With LAK, we obtain for a neutral Ge-on-Au antisite (next to 6 Sb) in Au4GeSb3 (Pm-3m) (32-atom cell) (remark: doubtful) a density of states within about 0.4 eV of the Fermi level of 0.454 states/eV per atom. With DFT (PBEsol), we obtain for Hf₁₁O₃W (P1, no. 1) (widely separated impurity pair) a density of states within about 0.4 eV of the Fermi level of 0.660 states/eV per atom and an interaction energy of the pair (negative for attraction) of -0.032 eV. Calculations on Al₃Zr₂ (100) (Fdd2, no. 43) (t_film = 9.6 Å) with N12 (remark: doubtful: it includes the strain energy of another functional's geometry) yield a surface energy of 2.0 J/m². Calculations on AlGeSc (100) (P4/nmm, no. 129) (t_film = 7.7 Å) with r2SCAN meta-GGA yield a work function of 3.8 eV. With PBEsol+D3(BJ), we obtain for distrontium silicide (110) (Pnma, no. 62) (t_film = 4.3 Å) an ionization energy of 1.2 eV. Calculations on CaIn₄Ni (110) (Cmcm, no. 63) (t_film = 12.7 Å) with HISS yield a work function of 3.8 eV. Calculations on Ba2AgO2F (R-3m) with HSE06 hybrid DFT yield an elastic constant C44 of 12.11 GPa, a Poisson's ratio (Hill average) of 0.372, a longitudinal speed of sound in a polycrystal of 3.550 km/s, a transverse speed of sound in a polycrystal of 1.604 km/s and an elastic Debye temperature of 189.8 K. Calculations on BaCd₂K₂Te₄ (C2/m, no. 12) with HSE06 hybrid DFT (remark: doubtful) yield a hole mass (harmonic mean over directions) of 0.663 m_e. Calculations on BN₂Sc (001) (C2/m, no. 12) (t_film = 9.8 Å) with r2SCAN meta-GGA (remark: doubtful: the gap is so narrow that the bands may be crossed or inverted) yield a theoretical smallest direct gap of 0.267 eV. With SevenNet-l3i5 (machine-learned potential), we obtain for Cr₄VW₃ (P4/mmm, no. 123) a formation energy of -0.1 eV per atom. With DFT (PBEsol), we obtain for Ru4Ni (Immm) a bulk modulus of 316 GPa. Calculations on Co₃Ni₃Pt (101̄0) (P6₃/m, no. 176) (t_film = 11.5 Å) with DFT (PBEsol) yield a density of states within about 0.2 eV of the Fermi level of 1.263 states/eV per atom, a spin polarisation near the Fermi level of -72.82 % and a largest spin moment on one atom of 1.983 μB. With DFT (PBEsol), we obtain for MgPbSSe (112̄0) (P6̄m2, no. 187) (t_film = 3.9 Å) an ionization energy of 5.4 eV. Calculations on Co₃MnRu₂ (Amm2, no. 38) with DFT-LDA (remark: doubtful: it includes the strain energy of another functional's geometry) yield an energy of mixing from MnRu5 and MnCo5 in the Amm2 structure of 16.59 meV/atom. With TASK, we obtain for a two-dimensional crystal of CNiO₅ (P1, no. 1) (thickness of 2 layers) (remark: doubtful: the run may have ended in a false, metastable or unconverged electronic or spin state) a magnetic moment of 0.3 μB per atom. With SG4, we obtain for C₄HfTa₄ (I4/m, no. 87) a density of states within about 0.4 eV of the Fermi level of 0.382 states/eV per atom. Calculations on C₃GeSi₄ (100) (Pmn2₁, no. 31) (t_film = 8.0 Å) with v2-sregTM yield an electron affinity of 4.6 eV. Calculations on NdS₂Tl (R3̄m, no. 166) with PBEsol+SOC yield a magnetic moment of 0.7 μB per atom. Calculations on Ir₃Ni₄PtSi₈ (Pm, no. 6) with HSE12 yield a density of states within about 0.4 eV of the Fermi level of 0.158 states/eV per atom. Calculations on Ni₂PtW (100) (I4̄m2, no. 119) (t_film = 3.6 Å) with DFT (PBEsol) yield a surface energy of 2.9 J/m². Calculations on InPt₅ (P6̄2m, no. 189) with r2SCAN meta-GGA yield a lattice constant a of 4.871 Å and a lattice constant c of 4.666 Å. With mBJ, we obtain for Pb₅S₃SnTe₃ (Cm, no. 8) a theoretical band gap of 1.0 eV. Calculations on Co₆Ir₆MoNb₃ (Imm2, no. 44) with DFT (PBEsol) yield a density of states within about 0.4 eV of the Fermi level of 0.798 states/eV per atom, a spin polarisation near the Fermi level of -0.65 %, a largest spin moment on one atom of 0.169 μB and an energy of mixing from Mo2Ir3Co3 and Nb2Ir3Co3 in the P-6m2 structure of -0.428 meV/atom. With r2SCAN+SOC, we obtain for a neutral Sr-on-Zn antisite in SrPtZn (P4/nmm) (24-atom cell, from the pure elements) a formation energy of 1.2 eV.